Computed values

Q: What does r²SCAN give for a substitutional Mo impurity at the W site (next to 8 W) in W₅V₃ (Im-3m, cubic) (1 in 20)?
A: The cell parameter a is 6.190 Å, the ⟨d⟩ from the doped site to its 8 NNs is 2.675 Å and the ΔV/V (per-atom volumes) is -0.125 %.

Q: What does r²SCAN give for CrFe3Sb4 (P-3m1)?
A: The cell parameter a is 4.118 Å and the unit-cell parameter c is 10.71 Å.

Task: estimate the r2SCAN+rVV10 result for TiW2NbSe8 (P-6m2).
Answer: cell parameter a 3.382 Å and unit-cell parameter c 25.96 Å

Task: estimate the HSE06 result for N substituting for O (site 1 of 4) in CdZn6O7 (C2) (14.3% N).
Answer: cell parameter a 10.29 Å, unit cell dimension b 4.672 Å, unit-cell parameter c 7.371 Å, ⟨d⟩ from the doped site to its 4 NNs 2.057 Å and ΔV/V (per-atom volumes) 0.682 %

Q: What does r²SCAN give for a substitutional Ca impurity at the Ba site in Zn₅Ba (Cmcm, orthorhombic) (1 in 4)?
A: The cell parameter a is 10.62 Å, the unit cell dimension b is 8.320 Å, the unit-cell parameter c is 5.231 Å, the ⟨d⟩ from the doped site to its 21 NNs is 3.552 Å and the ΔV/V (per-atom volumes) is -1.929 %.

Task: estimate the r2SCAN+rVV10 result for Sb substituting for Ge in CaGe2P2 (R-3m) (1 in 14).
Answer: cell parameter a 3.840 Å, unit-cell parameter c 24.39 Å, ⟨d⟩ from the doped site to its 3 NNs 2.616 Å and ΔV/V (per-atom volumes) 1.700 %

Q: What does r²SCAN give for a substitutional Cr impurity at the Al site in AlCo₂Si₂ (P-3m1, trigonal) (1 in 6)?
A: The cell parameter a is 3.901 Å, the unit-cell parameter c is 4.585 Å, the ⟨d⟩ from the doped site to its 6 NNs is 2.396 Å and the ΔV/V (per-atom volumes) is 0.466 %.

Task: estimate the r²SCAN result for PdRhSrP₂ (I-4m2, tetragonal).
Answer: cell parameter a 4.174 Å, unit-cell parameter c 9.790 Å, density 6.988 g cm⁻³, mean distance to the closest neighbouring atom 2.526 Å and separation of the closest pair of atoms 2.267 Å

Q: What does HSE06 give for Ga₆PAs₂Sb₃ (Cm, monoclinic)?
A: The cell parameter a is 13.76 Å, the unit cell dimension b is 4.151 Å, the unit-cell parameter c is 11.73 Å, the density is 5.285 g cm⁻³, the mean distance to the closest neighbouring atom is 2.475 Å and the conventional unit cell angle β is 115.2 deg.

Q: What does r²SCAN give for Cd substituting for Au in Co2AuSi4 (R-3m) (1 in 4)?
A: The cell parameter a is 3.704 Å, the unit-cell parameter c is 24.72 Å, the ⟨d⟩ from the doped site to its 8 NNs is 2.760 Å and the ΔV/V (per-atom volumes) is 1.520 %.

Task: estimate the r²SCAN result for Zn₃HgSSe₃ (P1, triclinic).
Answer: cell parameter a 4.023 Å, unit cell dimension b 7.007 Å and unit-cell parameter c 7.037 Å

Task: estimate the r²SCAN result for a substitutional Te impurity at the In site in cubic InAs (F-43m, cubic) (1 in 16).
Answer: cell parameter a 6.157 Å, ⟨d⟩ from the doped site to its 4 NNs 2.819 Å and ΔV/V (per-atom volumes) 2.496 %

Q: What does r2SCAN+D3(BJ) give for 1T-VS₂?
A: The cell parameter a is 3.248 Å, the unit-cell parameter c is 5.702 Å, the density is 3.667 g cm⁻³, the mean distance to the closest neighbouring atom is 2.352 Å and the mean bond length at the V site for 6-fold coordination is 2.352 Å.
Experimentally, VS2 (P-3m1) has a = 3.221, c = 5.755 Å (octahedral coordination).

Q: What does HSE06 give for Hf₃Mn₂S₈ (C2/m, monoclinic) (remark: doubtful: two programs disagree under PBEsol)?
A: The cell parameter a is 12.14 Å.

Task: estimate the r2SCAN+rVV10 result for GeBi4S7 (Cm).
Answer: cell parameter a 13.04 Å, unit cell dimension b 3.953 Å and unit-cell parameter c 11.93 Å

Task: estimate the r²SCAN result for Zn₂MgS₂Te (Imm2, orthorhombic).
Answer: cell parameter a 4.033 Å, unit cell dimension b 4.084 Å and unit-cell parameter c 17.15 Å

Q: What does r²SCAN give for CuRh₆Mg₅ (C2/m, monoclinic)?
A: The cell parameter a is 7.507 Å, the unit cell dimension b is 12.99 Å and the unit-cell parameter c is 4.328 Å.

Q: What does r²SCAN give for Sb substituting for Al (next to 3 C) in Al8C3N4 (R-3m) (1 in 24)?
A: The cell parameter a is 3.238 Å, the unit-cell parameter c is 55.16 Å, the ⟨d⟩ from the doped site to its 3 NNs is 2.004 Å and the ΔV/V (per-atom volumes) is 1.177 %.

Task: estimate the r²SCAN result for Cd8S7Se (Pmm2).
Answer: cell parameter a 4.179 Å, unit cell dimension b 8.361 Å and unit-cell parameter c 11.81 Å

Q: What does r²SCAN give for ZnCu₃Mg₂ (P6₃/mmc, hexagonal)?
A: The cell parameter a is 5.025 Å and the unit-cell parameter c is 7.901 Å.

Task: estimate the r²SCAN result for In substituting for Zn in MgSc4ZnO8 (R3m) (1 in 4).
Answer: cell parameter a 6.233 Å, unit-cell parameter c 14.97 Å, ⟨d⟩ from the doped site to its 4 NNs 2.185 Å and ΔV/V (per-atom volumes) 1.629 %

Task: estimate the r²SCAN result for Ga₂AuPt (P-3m1, trigonal).
Answer: cell parameter a 3.921 Å and unit-cell parameter c 5.386 Å

Q: What does r²SCAN give for a substitutional Nb impurity at the Ti site (12-fold site) in Ga₂Ti₆C (P4/mmm, tetragonal) (1 in 24)?
A: The cell parameter a is 4.130 Å, the unit-cell parameter c is 7.979 Å, the ⟨d⟩ from the doped site to its 12 NNs is 2.866 Å and the ΔV/V (per-atom volumes) is 0.132 %.

Q: What does r²SCAN give for a substitutional Zr impurity at the Hf site in CuHf₄Si (P4/mcc, tetragonal) (1 in 16)?
A: The cell parameter a is 6.560 Å, the unit-cell parameter c is 5.179 Å, the ⟨d⟩ from the doped site to its 15 NNs is 3.176 Å and the ΔV/V (per-atom volumes) is 0.268 %.